First-principles data

r²SCAN+rVV10 predicts that the reaction Si-O + NH3 → Si-NH2 + H-O of one molecule with one Si-O bond in amorphous SiO_x network with stoichiometry x = 1.5 (represented by Si₄₄O₆₆) (at one 1.63 Å bond picked for a low transition state, with the attacked Si bonded to 3 O and 1 Si, and the leaving O to 2 Si at an angle of 157° to the bond, at the transition state) (remark: the glass is a bond-switching model; the highest of 2 saddles; a higher saddle may lie on the way) has an imaginary wavenumber with the rest of the glass held still of 37 cm-1, a distance from the attacked Si to the leaving O of 2.66 Å, a distance from the attacked Si to the molecule's N of 1.83 Å, a distance from the molecule's N to the transferred H of 1.06 Å and a distance from the leaving O to the transferred H of 1.59 Å.
r²SCAN+rVV10 predicts that the reaction Nb-O + H2 → Nb-H + H-O of one molecule with one Nb-O bond in amorphous Nb2O5 (at one 1.88 Å bond picked for a low transition state and for a low product, with the attacked Nb bonded to 5 O, and the leaving O to 2 Nb at an angle of 99° to the bond, at the transition state) (remark: a learned potential made the glass; reducing the cations instead may be far more favourable; the attacked bond doesn't fully break) has an imaginary wavenumber with the rest of the glass held still of 1111 cm-1, a distance from the attacked Nb to the leaving O of 2.08 Å, a distance from the attacked Nb to the molecule's attacking H of 1.95 Å, a distance from the molecule's attacking H to the transferred H of 0.96 Å and a distance from the leaving O to the transferred H of 1.29 Å.
r²SCAN+rVV10 gives the reaction Si-Si + NH3 → Si-NH2 + H-Si of one molecule with one Si-Si bond in silicon-rich hydrogenated amorphous silicon nitride (SiN:H) with 13% H (modelled as Si52N56H16) (at one 2.37 Å bond picked for a low product, with the attacked Si bonded to 3 N and 1 Si, and the leaving Si to 3 N and 1 Si at angles of 98°, 98° and 117° to the bond, at the transition state) (remark: the glass is a bond-switching model; other bonds change too) an imaginary wavenumber with the rest of the glass held still of 1434 cm-1, a distance from the attacked Si to the leaving Si of 2.61 Å, a distance from the attacked Si to the molecule's N of 2.38 Å, a distance from the molecule's N to the transferred H of 1.44 Å and a distance from the leaving Si to the transferred H of 2.10 Å.
r²SCAN+rVV10 gives the reaction Hf-O + H2S → Hf-SH + H-O of one molecule with one Hf-O bond in HfSiO₄ (amorphous) (at the transition state for one representative 2.02 Å Hf–O bond, attacked Hf coordinated by 6 O, leaving O by 3 Hf at 113° and 147° to that bond) (remark: a learned potential made the glass; other bonds change too; the attacked bond doesn't fully break) an imaginary wavenumber with the rest of the glass held still of 434 cm-1, a distance from the attacked Hf to the leaving O of 2.35 Å, a distance from the attacked Hf to the molecule's S of 2.73 Å, a distance from the molecule's S to the transferred H of 1.41 Å and a distance from the leaving O to the transferred H of 1.46 Å.
r²SCAN+rVV10 predicts that the reaction C-C + HBr → C-Br + H-C of one molecule with one C-C bond in a-C:H (36 at.% H, C₉₆H₅₄) (saddle point, typical C–C bond of 1.58 Å (attacked C: 2 H, 2 C, leaving C: 1 H, 3 C at 101°, 106°, 113° to the bond)) (remark: the glass is a bond-switching model; the highest of 2 saddles) has an imaginary wavenumber with the rest of the glass held still of 168 cm-1, a distance from the attacked C to the leaving C of 2.33 Å, a distance from the attacked C to the molecule's Br of 3.10 Å, a distance from the molecule's Br to the transferred H of 1.57 Å and a distance from the leaving C to the transferred H of 2.51 Å.
r²SCAN+rVV10 gives the reaction Sr-O + H2 → Sr-H + H-O of one molecule with one Sr-O bond in amorphous SrTiO3 (at one 2.36 Å bond picked as typical, with the attacked Sr bonded to 8 O, and the leaving O to 1 Ti and 3 Sr at angles of 102°, 110° and 118° to the bond, at the transition state) (remark: a learned potential made the glass; other bonds change too; reducing the cations instead may be far more favourable; the attacked bond doesn't fully break) an imaginary wavenumber with the rest of the glass held still of 188 cm-1, a distance from the attacked Sr to the leaving O of 2.48 Å, a distance from the attacked Sr to the molecule's attacking H of 2.57 Å, a distance from the molecule's attacking H to the transferred H of 2.17 Å and a distance from the leaving O to the transferred H of 0.98 Å.
r²SCAN+rVV10 predicts that the reaction B-C + CH3OH → B-OCH3 + H-C of one molecule with one B-C bond in a-SiBCN containing 8 at.% H (Si₂₈B₂₄N₅₄C₈H₁₀ cell) (at one 1.6 Å bond picked as typical, with the attacked B bonded to 2 N and 1 C, and the leaving C to 2 B and 2 Si at angles of 92°, 118° and 121° to the bond, at the transition state) (remark: the glass is a bond-switching model) has an imaginary wavenumber with the rest of the glass held still of 1183 cm-1, a distance from the attacked B to the leaving C of 1.92 Å, a distance from the attacked B to the molecule's O of 1.53 Å, a distance from the molecule's O to the transferred H of 1.23 Å and a distance from the leaving C to the transferred H of 1.35 Å.
r²SCAN+rVV10 predicts that the reaction Al-O + H2 → Al-H + H-O of one molecule with one Al-O bond in LaAlO₃ (amorphous) (at the transition state, for one typical 1.78 Å Al–O bond, with the attacked Al bonded to 4 O and the leaving O to 2 Al and 1 La at 114° and 122° to the bond) (remark: a learned potential made the glass; other bonds change too) has an imaginary wavenumber with the rest of the glass held still of 281 cm-1, a distance from the attacked Al to the leaving O of 2.81 Å, a distance from the attacked Al to the molecule's attacking H of 1.78 Å, a distance from the molecule's attacking H to the transferred H of 0.83 Å and a distance from the leaving O to the transferred H of 1.53 Å.
r²SCAN+rVV10 predicts that the reaction Ti-O + NH3 → Ti-NH2 + H-O of one molecule with one Ti-O bond in TiSi₂O₆ (amorphous) (transition state for one 1.82 Å Ti–O bond chosen for a low TS energy, attacked Ti bonded to 4 O, leaving O bonded to 2 Ti with a bond angle of 131°) (remark: a learned potential made the glass; other bonds change too; a higher saddle may lie on the way) has an imaginary wavenumber with the rest of the glass held still of 385 cm-1, a distance from the attacked Ti to the leaving O of 3.63 Å, a distance from the attacked Ti to the molecule's N of 1.97 Å, a distance from the molecule's N to the transferred H of 1.34 Å and a distance from the leaving O to the transferred H of 1.16 Å.